First-principles data

Within PET-OMat-S+D3(BJ) (machine-learned potential), Na2Sb4O11 [R-3c, rhombohedral] ((10-10) plane strained biaxially by +2%) is found to have an atomic volume of 12.3 A^3/atom.

Ba2ZrTiO6 [Fm-3m, cubic] (-1.5% [111] uniaxial strain, lateral dimensions fixed) was studied in rigid-ion Morse (force field), where its strain energy equals 3.057 meV per atom and its uniaxial stress σ (positive in tension) equals -4.824 GPa.

Within PBEsol, Li2TaNbO6 [R3] (-0.8% uniaxial strain along [11-20]) is found to have a c of 13.82 Å, a D_calc of 6.090 g/cm3, an average distance from each atom to its closest neighbor of 1.927 Å, a smallest first-neighbour distance of lithium of 2.019 Å, a distance from Li to its farthest first-shell neighbor of 2.280 Å and an avg. transverse strain εT of 0.178 %.

Within PBE+U, Fe2VF9 [P-3m1, trigonal] is found to have a heat of formation of -2.86 eV atom⁻¹.